Computed values

C on Si's site next to Ti on Si's site in 4H-SiC [P63mc] (4H polytype, charge 0, C1 symmetry, local vibrational mode: the 2nd highest of 5 found about its light atoms, mostly of atoms other than the defect's C, in a phonon gap) was studied in r2SCAN meta-GGA (remark: the defect has a further local mode, which wasn't calculated), where its E_kin(atom)/E_kin(mode) for one C at 1.66 Å from the defect C equals 0.23, its kinetic energy fraction of the mode localized on a C atom near the defect equals 0.19, its E_kin(atom)/E_kin(mode) for one C at 1.69 Å from the defect C equals 0.10, its E_kin(atom)/E_kin(mode) for one C at 1.63 Å from the defect C equals 0.08, its E_kin(atom)/E_kin(mode) for one C at 1.70 Å from the defect C equals 0.04 and its kinetic energy fraction of the mode localized on a Ti atom near the defect equals 0.02. Within r2SCAN meta-GGA, a Sn_Si-N_i pair in Si (elemental silicon) (charge 0, Cs symmetry, local vibrational mode: the highest of 3) is found to have a fractional contribution of the defect's nitrogen atom to the kinetic energy of the mode of 0.79, a kinetic energy fraction of the mode localized on a Si neighbor at 1.73 Å from the defect N of 0.09, a squared amplitude of the normalised mass-weighted eigenvector on a Si atom 1.76 Å from the defect N, larger of 2 such values of 0.07, a squared amplitude of the normalised mass-weighted eigenvector on a Si atom 1.76 Å from the defect N, smaller of 2 such values of 0.05 and a tilt of the defect N atom's oscillation direction away from ⟨111⟩ of 8 deg. Within r2SCAN meta-GGA, a C_Si-H_i pair in beta-trisilicon tetranitride [No. 176] (charge +1, C1 symmetry, local vibrational mode: the 3rd highest of 5, shared by the defect's C and H) is found to have a fractional contribution of the defect's hydrogen atom to the kinetic energy of the mode of 0.39, a fractional contribution of the defect's carbon atom to the kinetic energy of the mode of 0.25, a mode kinetic energy fraction on N at 1.00 Å from the defect's H of 0.14, a mode kinetic energy fraction on N at 1.40 Å from the defect's C of 0.05, a mode kinetic energy fraction on N at 1.41 Å from the defect's C of 0.03 and a mode kinetic energy fraction on N at 1.37 Å from the defect's C of 0.02. A B_Ga-H_i pair in GaN (gallium mononitride) (charge +1, Cs symmetry, local vibrational mode: the 6th highest of 13, a bend or wag of H across its bond to N) was studied in r2SCAN meta-GGA (remark: may lie within the host's longitudinal optical band), where its fractional contribution of the defect's hydrogen atom to the kinetic energy of the mode equals 0.56, its mode kinetic energy fraction on N at 1.01 Å from the defect's H equals 0.27, its KE(N)/KE(mode) for N at 1.52 Å from defect B (higher ratio of 2 such atoms) equals 0.04, its fractional contribution of the defect's boron atom to the kinetic energy of the mode equals 0.04, its proportion of the vibrational mode's kinetic energy carried by an N neighbour 1.52 Å away from the B of the defect (lesser share of 2 such neighbours) equals 0.03 and its angle between the c axis and the displacement of the defect H atom equals 89 deg. Within r2SCAN meta-GGA, Si on Hf's site next to interstitial H in monoclinic HfO2 [P21/c] (charge +1, C1 symmetry, local vibrational mode: the 6th highest of 6, a bend or wag of H across its bond to O) (remark: may lie within the host's longitudinal optical band) is found to have a fractional contribution of the defect's hydrogen atom to the kinetic energy of the mode of 0.79 and a mode kinetic energy fraction on O at 0.99 Å from the defect's H of 0.12. A C_Si-Mg_Si pair in alpha-quartz silicon(IV) oxide [No. 154] (charge -2, C1 symmetry, local vibrational mode: the 2nd highest of 4, mostly of atoms other than the defect's C, in a phonon gap) was studied in r2SCAN meta-GGA, where its mode kinetic energy fraction on O at 1.46 Å from the defect's C equals 0.33, its fraction of the mode's kinetic energy on a nearby Si atom (largest contribution among 3 such atoms) equals 0.18, its mode kinetic energy fraction on O at 1.45 Å from the defect's C equals 0.15, its fractional contribution of the defect's carbon atom to the kinetic energy of the mode equals 0.09, its mode kinetic energy fraction on O at 1.44 Å from the defect's C equals 0.08 and its normalized kinetic energy distribution (KED) weight of the Si atom contributing 2nd most to the mode out of 3 nearby equals 0.05.